Calculated properties

harmonic transition-state theory on r²SCAN+rVV10//rev-vdW-DF2 gives the Ru(acac)3* → Ru(acac)2* + acac* step on ruthenium (10-15) bearing 5.9 adsorbed CO per nm² (1.69 nm² cell, acac: acetylacetonate) (remark: the same calculation in rev-vdW-DF2 missed its lab check on clean surfaces' barriers; any barrier to entering the layer is left out; may be too fast, as any rise to the separated fragments isn't counted) a log10 of the reactive uptake coefficient at 300 °C, excluding site blocking by the layer of 0.0.